DFT results

## bare Mo(110) surface, surface Mo atom (bonded to 10 Mo, and to 2 Si of the adsorbate; level with the adsorbate-free surface's top heavy atom) beside reacted Si2Cl6 (split into 2 × ClSi (on Mo) and 4 × Cl (on Mo)), adsorbed at a surface density of 0.89 × 10¹⁴ per cm²
r2SCAN on r2SCAN+rVV10 geometries results
remark: other products may be lower
initial-state Bader charge of Mo (no core hole): -0.01 e
Bader charge on Mo in the core-hole state, including the charge of the hole: -0.54 e